At the AM05 level, Al6As5P (10-10) (space group P31m, #157) (18.1-Å-thick slab) shows an ionization energy of 5.27 eV. At the r2SCAN meta-GGA level, Nb2Cd3P4 (space group P-43m, #215) shows a density of states within about 0.4 eV of the Fermi level of 0.560 states/eV per atom. When CdTe (F-43m) is measured, the ionisation energy is 5.78 eV. According to DFT-LDA, hexagonal cadmium telluride (10-10) (4.0-Å-thick slab) has an ionization energy of 5.65 eV. According to PET-MAD-S 1.6 (machine-learned potential), Ge2Sc2Te5 (space group Cm, #8) has a formation energy of -0.78 eV/atom.